{"compound": "KLaO6Sn2", "space_group": "#44", "method": "MACE-MPA-0+D3(BJ) (machine-learned potential)", "frequency of the lowest Γ-point optical mode (negative values denote imaginary frequencies) [cm⁻¹]": -86.10}